Computed values

compound & symmetry & functional & heat of formation [eV per atom] \\
\hline
Pb$_{2}$Nb$_{2}$O$_{3}$(SeO$_{3}$)$_{4}$ & C2/c & vdW-DF2 & -1.7 \\